First-principles data

- α-cristobalite SiO₂(101) slab bearing 4.9 single silanols (≡Si-OH) per square nanometer of surface, band of the O-H stretch of hydrogen-bonded OH bonded to Si (the higher in wavenumber of 2 such; one mode per cell) at the reacting site after the step O-H* + SiMe3(OEt) → O-SiMe2(OEt)* + CH4, in-plane cell area of 1.6 nm²: rev-vdW-DF2 (remark: the product may have lower forms) mean length of the stretching bonds 0.984 Å
- pristine m-HfO₂(-111) surface, band of the antisymmetric Hf-O stretch of O bonded to four Hf (mixed with the antisymmetric Hf-O stretch of O bonded to three Hf; one mode per cell) at the reacting site after the step HfCl4 → HfCl3* + Cl*, in-plane cell area of 1.3 nm²: rev-vdW-DF2 (remark: the product may have lower forms) mean length of the stretching bonds 2.239 Å